| compound | space group | method | remark | result |
|---|---|---|---|---|
| AlIn2P2As | P3m1, #156 | GGA-PBE | - | effective mass of electrons 0.06 m_e |
| BeCu2Ni | P4/mmm, #123 | GGA-PBE | - | density of states N(E) averaged over approximately EF ± 0.2 eV 0.278 states/eV per atom; Fermi-surface average of vF 6.403 10⁵ m/s |
| LaH2F | P6/mmm, #191 | GGA-PBEsol | doubtful | orientationally averaged effective hole mass (harmonic average) 0.343 m_e |
| La3Co2 | R-3 | r2SCAN meta-GGA | - | density of states N(E) averaged over approximately EF ± 0.4 eV 1.008 states/eV per atom |